DFT results

aqueous [Pb(C3H4N2)2(H2O)2]²⁺, distorted seesaw, singlet, ligand bound by 2 ring N, protonated at ring N ×2; ligand, in any protonation state: imidazole by ωB97M-V/SMD//B3LYP-D4 with no outer waters → intrinsic atomic orbital charge on Pb 1.26 e, mean intrinsic atomic orbital charge per imidazole ligand 0.26 e, mean intrinsic atomic orbital charge per water ligand 0.11 e, intrinsic atomic orbital charge on the most positive H 0.426 e